DFT results

Q: What does r2SCAN give for Ru substituting for Si at the (113) twin boundary in C54 TiSi2 (1.4 solute atoms per nm², with a the shortest axis and c the longest) (remark: the solute changed the boundary's structure)?
A: The shortest Ru-Si distance is 2.35 Å, the shortest Ru-Ti distance is 2.58 Å, the Bader charge of the Ru solute is -1.53 e and the expansion normal to the boundary, relative to the clean one is -0.02 Å.